| Compound | Case | Functional | Remark | Result |
|---|---|---|---|---|
| surface decomposition of AlClI* to AlI* + Cl* on the Al termination of NiAl(100) | - | harmonic transition-state theory on rev-vdW-DF2 | this method missed its lab check on barriers | log10 of the forward rate constant in s⁻¹ (200 °C) 9.9; log10 of the forward rate constant in s⁻¹ (300 °C) 10.3; log10 of the forward rate constant in s⁻¹ (400 °C) 10.6; log10 of the backward rate constant in s⁻¹ (300 °C, per site at unit coverages) 6.5 |
| reaction HfCpCl3* → HfCl3* + (Cp)* on Si-terminated HfSi(210) (axes b < c < a) | - | harmonic transition-state theory on rev-vdW-DF2 | this method missed its lab check on barriers; DFT didn't follow the whole path | log10 of the forward rate constant in s⁻¹ (200 °C) 6.0; log10 of the forward rate constant in s⁻¹ (300 °C) 7.3; log10 of the forward rate constant in s⁻¹ (400 °C) 8.2; log10 of the backward rate constant in s⁻¹ (300 °C, per site at unit coverages) 5.7; log10 of the reaction probability per collision from the gas (300 °C) 0.0 |
| reaction Ru(CH2CHCH2)2(cod)* → Ru(CH2CHCH2)(CH2CCH2)(cod)* + H* on Ru(0001) precovered with 7.5 CO per nm² | 1.59 nm² cell, cod: 1,5-cyclooctadiene | harmonic transition-state theory on optB88-vdW//rev-vdW-DF2 | the same calculation in rev-vdW-DF2 missed its lab check on clean surfaces' barriers; may be too fast, as any rise to the separated fragments isn't counted | log10 of the forward rate constant in s⁻¹ (200 °C) 7.4; log10 of the forward rate constant in s⁻¹ (300 °C) 8.4; log10 of the forward rate constant in s⁻¹ (400 °C) 9.2 |
| the reaction CO* → C* + O* on Al/Ru-terminated RuAl(110) | - | harmonic transition-state theory on rev-vdW-DF2 | this method missed its lab check on barriers | log10 of the forward rate constant in s⁻¹ (200 °C) -5.9; log10 of the forward rate constant in s⁻¹ (300 °C) -2.8; log10 of the forward rate constant in s⁻¹ (400 °C) -0.6; log10 of the backward rate constant in s⁻¹ (300 °C, per site at unit coverages) -2.3; log10 of the reaction probability per collision from the gas (300 °C) 0.0 |